Si2Cl6 on hydroxylated bixbyite In2O3(111) with 3.4 bridging OH per nm², coverage 0.56 per nm², reacted: split into SiCl2 (on O), SiOCl3 (with O from the surface, unbound) and Cl (on In), 1 Si-Si and 2 Si-Cl bonds opened and 1 Si-Cl bond formed
functional: RPBE-D3//r2SCAN+rVV10
remark: not checked against measurements; electrons probably enter the slab's conduction band, so it's sensitive to the cell and method; other products may be lower
reactive adsorption energy from the gas (negative if exothermic): -3.73 eV

SiMe3Cl adsorbed on bare tetragonal W2N(001), of the β-Mo2N type, coverage 0.68 per nm², reacted: split into SiCH3 (on W), 2 × CH3 (on W) and Cl (on W), 2 Si-C and 1 Si-Cl bonds opened
functional: r2SCAN+rVV10
remark: this method missed its lab check; the surface is metastable, as it has a lower form; other products may be lower
reactive adsorption energy from the gas (negative if exothermic): -3.63 eV

HBr adsorbed on AlN(10-10), with one OH on each top Al and one H on each top N, coverage 1.08 per nm², reacted: split into Br (unbound) and H (on O), 1 Br-H bond opened
functional: RPBE-D3//r2SCAN+rVV10
remark: not checked against measurements; the surface is metastable, as it has a lower form; other products may be lower
reactive adsorption energy from the gas (negative if exothermic): -0.74 eV

SiH2(NEt2)2 adsorbed on bare Ti(0001), coverage 0.64 per nm², reacted: split into SiC8H20N2 (on Ti) and 2 × H (on Ti), 1 Si-H and 1 C-H bonds opened
functional: r2SCAN+rVV10
remark: this method missed its lab check; the slab's magnetism is unchecked; the slab's magnetism is probably much exaggerated
reactive adsorption energy from the gas (negative if exothermic): -4.65 eV

SiH2Cl2 adsorbed on InP(100)-(2×2), ending in P dimers with one H each, coverage 0.72 per nm², reacted: split into SiH2Cl (on P) and Cl (on In), 1 Si-Cl bond opened
functional: HSE06-D3//r2SCAN+rVV10
remark: not checked against measurements; other products may be lower
reactive adsorption energy from the gas (negative if exothermic): -0.84 eV

acetic acid adsorbed on bare tetragonal SrTiO3(001), TiO2-ended, coverage 0.83 per nm², reacted: split into C2H3O2 (on Ti) and H (on O), 1 O-H bond opened
functional: HSE06-D3//r2SCAN+rVV10
remark: the real surface's reconstruction is left out; other products may be lower
reactive adsorption energy from the gas (negative if exothermic): -2.34 eV

SiH2(NEt2)2 adsorbed on bare Ta(110), coverage 0.81 per nm², reacted: split into SiC8H21N2 (on Ta) and H (on Ta), 1 Si-H bond opened
functional: rev-vdW-DF2
remark: the same calculation in r2SCAN+rVV10 missed its lab check; other products may be lower
reactive adsorption energy from the gas (negative if exothermic): -3.47 eV

HBr on clean InAs(110), coverage 0.64 per nm², reacted: split into Br (on In) and H (on As), 1 Br-H bond opened
functional: r2SCAN+rVV10
remark: this method missed its lab check; other products may be lower
reactive adsorption energy from the gas (negative if exothermic): -1.27 eV

Cl2 on clean GaAs(110), coverage 0.74 per nm², reacted: split into Cl (on As) and Cl (on Ga), 1 Cl-Cl bond opened
functional: r2SCAN+rVV10
remark: this method missed its lab check; other products may be lower
reactive adsorption energy from the gas (negative if exothermic): -3.39 eV

SiH2Cl2 on clean IrO2(110), coverage 0.83 per nm², reacted: split into SiHCl (on Ir and O), H (on O) and Cl (on Ir), 1 Si-H and 1 Si-Cl bonds opened
functional: vdW-DF2
remark: the same calculation in r2SCAN+rVV10 missed its lab check; the thin slab distorts; other products may be lower
reactive adsorption energy from the gas (negative if exothermic): -3.59 eV

OH adsorbed on Co(0001) precovered with 1 ML H in fcc hollows, coverage 1.19 per nm², reacted: OH2 (with H from the surface, unbound)
functional: vdW-DF2
remark: not checked against measurements; other products may be lower
reactive adsorption energy from the gas (negative if exothermic): -2.76 eV

SiMe3Cl adsorbed on hydroxylated α-Al2O3(1-102), with 4.1 terminal OH and 4.1 bridging OH per nm², coverage 0.82 per nm², reacted: split into SiC3H9 (on O) and Cl (on Al), 1 Si-Cl bond opened
functional: RPBE-D3//r2SCAN+rVV10
remark: not checked against measurements; other products may be lower
reactive adsorption energy from the gas (negative if exothermic): -1.52 eV

SiH2Cl2 adsorbed on bare GaSb(110), coverage 0.63 per nm², reacted: split into SiH2Cl (on Sb) and Cl (on Ga), 1 Si-Cl bond opened
functional: RPBE-D3//r2SCAN+rVV10
remark: the same calculation in r2SCAN+rVV10 missed its lab check; other products may be lower
reactive adsorption energy from the gas (negative if exothermic): -0.83 eV

O2 adsorbed on bare TiC(100), coverage 0.82 per nm², reacted: split into 2 × O (on C and Ti), 1 O-O bond opened
functional: rev-vdW-DF2
remark: the same calculation in r2SCAN+rVV10 missed its lab check; other products may be lower
reactive adsorption energy from the gas (negative if exothermic): -5.10 eV

acetylacetone (enol) adsorbed on α-cristobalite SiO2(101) with 4.9 Si-H per nm², coverage 0.61 per nm², reacted: C5H9O2 (with H from the surface, on Si)
functional: rev-vdW-DF2//r2SCAN+rVV10
remark: not checked against measurements; other products may be lower
reactive adsorption energy from the gas (negative if exothermic): -1.27 eV

Ta(NMe2)5 adsorbed on bare θ-TaN(0001), ending in Ta, coverage 1.12 per nm², reacted: split into TaC8H23N4 (on Ta), C2H6N (on Ta) and H (on Ta), 1 Ta-N and 1 C-H bonds opened
functional: r2SCAN+rVV10
remark: this method missed its lab check; the surface is metastable, as it has a lower form; other products may be lower
reactive adsorption energy from the gas (negative if exothermic): -5.02 eV

HBr on clean monoclinic ZrO2(001), coverage 0.93 per nm², reacted: split into Br (on Zr) and H (on O), 1 Br-H bond opened
functional: RPBE-D3//r2SCAN+rVV10
remark: not checked against measurements; the surface is metastable, as it has a lower form
reactive adsorption energy from the gas (negative if exothermic): -2.38 eV

InMe3 adsorbed on bare amorphous HfO2, coverage 0.84 per nm², reacted: split into InC2H6 (on O) and CH3 (on Hf), 1 In-C bond opened
functional: HSE06-D3//r2SCAN+rVV10
remark: not checked against measurements; one small patch, and a learned potential made the glass; other products may be lower
reactive adsorption energy from the gas (negative if exothermic): -2.25 eV

Hf(NMe2)4 adsorbed on bare diamond(100), with symmetric dimers (2×1), coverage 0.99 per nm², reacted: split into HfC8H23N4 (on C) and H (on C), 1 C-H bond opened
functional: r2SCAN+rVV10
remark: this method missed its lab check; other products may be lower
reactive adsorption energy from the gas (negative if exothermic): -6.55 eV

SiH(NMe2)3 adsorbed on fluorinated rutile TiO2(110), with 5.2 terminal F and 5.2 bridging F per nm², coverage 0.87 per nm², reacted: SiC6H19N3F (with F from the surface, unbound), 1 Si-H bond opened and 1 N-H bond formed
functional: rev-vdW-DF2//r2SCAN+rVV10
remark: not checked against measurements; electrons probably enter the slab's conduction band, so it's sensitive to the cell and method; depends on the slab's thickness; the surface is metastable, as it has a lower form; other products may be lower
reactive adsorption energy from the gas (negative if exothermic): -3.17 eV

GaEt3 adsorbed on Ge(100)-(2×1), with one OH and one H on each dimer, and every OH on the same side of the row, coverage 0.78 per nm², reacted: split into GaC4H11O (with OH from the surface, on O) and C2H5 (on Ge), 1 Ga-C bond opened
functional: ωB97M-V//r2SCAN+rVV10
remark: not checked against measurements; other products may be lower
reactive adsorption energy from the gas (negative if exothermic): -2.04 eV

O2 on the bare ruthenium (10-10) surface, coverage 1.09 per nm², reacted: split into 2 × O (on Ru), 1 O-O bond opened
functional: vdW-DF2
remark: the same calculation in r2SCAN+rVV10 missed its lab check; other products may be lower
reactive adsorption energy from the gas (negative if exothermic): -5.49 eV

F2 adsorbed on bare Pd(111), coverage 0.95 per nm², reacted: split into 2 × F (on Pd), 1 F-F bond opened
functional: RPBE
remark: the same calculation in r2SCAN+rVV10 missed its lab check
reactive adsorption energy from the gas (negative if exothermic): -3.80 eV

hexafluoroacetylacetone (enol) adsorbed on Si(110), with one H on each top Si atom, coverage 0.80 per nm², reacted: C5H3O2F6 (with H from the surface, on Si)
functional: r2SCAN+rVV10
remark: not checked against measurements; other products may be lower
reactive adsorption energy from the gas (negative if exothermic): -1.51 eV

GaMe3 adsorbed on GaN(0001), with H on three in four of the top Ga atoms, coverage 0.95 per nm², reacted: split into GaC2H6 (on H) and CH3 (on Ga), 1 Ga-C bond opened
functional: rev-vdW-DF2//r2SCAN+rVV10
remark: not checked against measurements; the slab has an unscreened polarization field; other products may be lower
reactive adsorption energy from the gas (negative if exothermic): -1.71 eV

Hf(NMe2)4 adsorbed on bare rutile GeO2(110), coverage 0.93 per nm², reacted: split into HfC6H18N3 (on Ge and O) and C2H6N (on Ge), 1 Hf-N bond opened
functional: HSE06-D3//r2SCAN+rVV10
remark: not checked against measurements; depends on the slab's thickness; other products may be lower
reactive adsorption energy from the gas (negative if exothermic): -4.60 eV

CF2 adsorbed on bare TaC(100), coverage 0.78 per nm², reacted: split into CF (on C and Ta) and F (on Ta), 1 C-F bond opened
functional: vdW-DF2
remark: the same calculation in r2SCAN+rVV10 missed its lab check; other products may be lower
reactive adsorption energy from the gas (negative if exothermic): -3.78 eV

SiH2(NHtBu)2 adsorbed on bare Cu2O(111), coverage 0.81 per nm², reacted: split into SiC8H21N2 (on Cu and O) and OH (with O from the surface, unbound), 1 Si-H bond opened
functional: r2SCAN+rVV10
remark: not checked against measurements; other products may be lower
reactive adsorption energy from the gas (negative if exothermic): -3.07 eV

F2 on the bare nickel (111) surface, coverage 1.20 per nm², reacted: split into 2 × F (on Ni), 1 F-F bond opened
functional: RPBE
remark: the same calculation in r2SCAN+rVV10 missed its lab check
reactive adsorption energy from the gas (negative if exothermic): -5.30 eV

SiMe3(NMe2) adsorbed on amorphous Ta2O5 with 4.7 OH per nm², coverage 0.79 per nm², reacted: SiC5H16N (with H from the surface, unbound)
functional: RPBE-D3//r2SCAN+rVV10
remark: not checked against measurements; one small patch, and a learned potential made the glass; the surface is metastable, as it has a lower form; other products may be lower
reactive adsorption energy from the gas (negative if exothermic): -1.51 eV

Ta(NtBu)(NEt2)3 adsorbed on hydroxylated β-Ga2O3(010), with 5.8 terminal OH and 5.8 bridging OH per nm², coverage 0.49 per nm², reacted: TaC16H40N4 (with H from the surface, on O)
functional: HSE06-D3//r2SCAN+rVV10
remark: not checked against measurements; other products may be lower
reactive adsorption energy from the gas (negative if exothermic): -1.89 eV

ZnEt2 adsorbed on bare monoclinic WO3(001), coverage 0.92 per nm², reacted: split into ZnC2H5 (on O) and C2H5 (on O), 1 Zn-C bond opened
functional: rev-vdW-DF2//r2SCAN+rVV10
remark: not checked against measurements; electrons probably enter the slab's conduction band, so it's sensitive to the cell and method; other products may be lower
reactive adsorption energy from the gas (negative if exothermic): -1.75 eV